DFT results

SrPd$_2$Si$_2$ (I4/mmm) | DFT-HSE06 (remark: doubtful: it includes the strain energy of another functional's geometry) | formation energy from the elements -0.80 eV/atom
Y$_2$In$_3$ (Fdd2) | DFT-r2SCAN | a-axis lattice constant 10.81 Å | cell parameter along the b axis 15.55 Å | c-axis length 6.226 Å